Calculated properties

crystal & space group & case & theory & remark & result \\
\hline
(11-20)-oriented NbCu2 surface & P6/mmm, No. 191 & 10.6 Å thick & r2SCAN+D3(BJ)-ATM & - & density of electronic states g(E) within roughly 0.2 eV on either side of the Fermi level 0.732 states/eV per atom \\
(11-20)-oriented Hf2CSe MAX phase surface & - & 5.1 Å thick & r2SCAN & - & electron work function 3.8 eV \\
(0 1 0)-oriented BaVSn2F8 surface & P-1, No. 2 & 16.5 Å thick & r2SCAN & - & mean nearest-neighbor separation 2.127 Å; slab thickness d between the centres of the outermost atoms 15.17 Å; minimum interatomic distance 2.015 Å \\
BaBiSe3 & P-1, No. 2 & Te on the Se site (5-fold site), 1-in-18 replacement & r2SCAN & - & unit cell dimension a 5.849 Å; b 8.257 Å; c-axis length 8.367 Å; average bond length at the dopant site (5 nearest neighbors) 3.316 Å; per-atom volume change ΔV/V0 1.543 % \\
Nb3B4 & C2/m, No. 12 & Cl on the B site (9-fold site), 1-in-20 replacement & r2SCAN & - & density of electronic states g(E) within roughly 0.4 eV on either side of the Fermi level 0.308 states/eV per atom \\
(0 1 0)-oriented YS2 surface & C2/m, No. 12 & 4.3 Å thick & PBEsol & - & calculated E_gap 2.1 eV \\
ordered In0.25Al0.375Ga0.375Te0.5S0.5 & Cm, No. 8 & - & rVV10 & - & volume per atom 28 A^3/atom \\
BaPt2Ga2 & I4/mmm, No. 139 & neutral native Ba interstitial, cell size N_atoms = 25 & PBEsol & - & density of electronic states g(E) within roughly 0.4 eV on either side of the Fermi level 0.443 states/eV per atom \\
Hf2NiGe2 & C2/m, No. 12 & - & r2SCAN & - & E_form -0.7 eV per atom \\
NbRh & P2_1/m, No. 11 & - & GAM & doubtful: it includes the strain energy of another functional's geometry & E_form -0.3 eV per atom \\
ordered Y3Sc0.5In0.5N4 & P2/m, No. 10 & neutral Y-site vacancy (site 3 of 4), cell size N_atoms = 32 & r2SCAN & - & calculated widest gap in the density of states around EF 1.433 eV; calculated energy gap between occupied and unoccupied states 0.000 eV \\
NbN & P-62m & neutral N interstitial, 36-atom cell, N-rich & LDA & doubtful: it includes the strain energy of another functional's geometry & energy of formation 0.1 eV \\